Simulation summary

| Compound | Symmetry | Case | Functional | Remark | net magnetic moment of the vacancy supercell relative to the pristine supercell [μB] |
|---|---|---|---|---|---|
| SrThO3 | R3c | neutral O vacancy | r²SCAN | - | 0.00 |
| InTeTm₂ | Cmcm | V_Te⁰ | r²SCAN+rVV10 | 4f moments left out | 0.00 |
| Gd₂O₂Se₃V₂ | C2/m | v_V⁰ | r²SCAN | - | 2.63 |
| IrO₆Y₂ | P2₁/c | V_O⁰ | r²SCAN | - | 2.59 |
| lithium niobite (LiNbO₂) | Cm | V_Nb⁰ | r²SCAN | - | 1 |
| PbCdTeO6 | P-31c | neutral O vacancy | r²SCAN | - | 0.00 |
| AsBa₄LaS₄ | I4/m | V_S⁰ | r²SCAN+rVV10 | - | 1.01 |
| Be₂GeTe₄ | I-42m | V_Ge⁰ | r²SCAN+rVV10 | - | 0.00 |
| LaInS2 | P63/mmc | neutral S vacancy | r²SCAN+rVV10 | - | 0.00 |
| NiO₄SnZn | Imma | V_Sn⁰ | r²SCAN+U | - | 0.00 |
| Mg₃S₄V | R-3m | v_V⁰ | r²SCAN+rVV10 | - | 1.89 |
| MoRbS₂Se₂Ta | Pmm2 | V_Se⁰ | r²SCAN+rVV10 | - | 0.00 |